Compound  Space group  Case  Theory  Remark  Result
Ti2VSi2Ge  Cmmm  -  r2SCAN+D3(BJ)-ATM+SOC  -  near-Fermi-level density of states (DOS, window half-width ≈ 0.4 eV) 0.602 states/eV per atom
La4IrO7  C2/m  Ba-on-La substitution (8-fold site), 1 out of 12  PET-OMAD-S (machine-learned potential)  -  ΔE_sub 1.07 eV
Sc5BiTe4  Immm  neutral N interstitial, 30-atom cell, from the pure elements  r2SCAN+SOC  doubtful: it includes the strain energy of another functional's geometry  formation energy -1.95 eV
MgPd6Ag5  Cmmm  (010) surface, 18.0 Å film  PET-MAD-S 1.6 (machine-learned potential)  -  surface formation energy 1.25 J/m2
TeSe2  R-3m  -  PBEsol+D3(BJ)  doubtful: the gap is so narrow that the bands may be crossed or inverted  calculated Eg 0.03 eV
Cu3Ge  Pm-3m  (311)-oriented surface, 4.4 Å slab  HSE  -  calculated Eg 0.00 eV
LiAgAl2Se4  I-4  -  PET-OMAD-S (machine-learned potential)  -  E_f -0.81 eV/atom
PdNiCu  I4mm  neutral Cu on the Ni site, 27-atom supercell  HSE  doubtful  total magnetic moment per cell 8.022 Bohr magnetons
FeCo4  I4/m  -  r²SCAN  -  near-Fermi-level density of states (DOS, window half-width ≈ 0.2 eV) 0.739 states/eV per atom; spin polarisation near the Fermi level -63.66 %; maximum site-projected spin moment 3.002 Bohr magnetons
YPd2Sb  P6_3/mmc  neutral interstitial B, 32-atom supercell  vdW-DF-cx  -  near-Fermi-level density of states (DOS, window half-width ≈ 0.4 eV) 0.523 states/eV per atom
FeNiB  Pmma  neutral B vacancy (next to 3 Fe and 6 Ni), 36-atom cell  HSE  -  near-Fermi-level density of states (DOS, window half-width ≈ 0.4 eV) 0.282 states/eV per atom; spin polarisation near the Fermi level -42.67 %; total magnetic moment per cell 39.86 Bohr magnetons; maximum site-projected spin moment 3.139 Bohr magnetons
Sc4Pd2CuIn  R-3m  neutral Sc on the Cu site, 32-atom cell, μi = μi(pure element)  PET-OMat-S (machine-learned potential)  -  formation energy 1.47 eV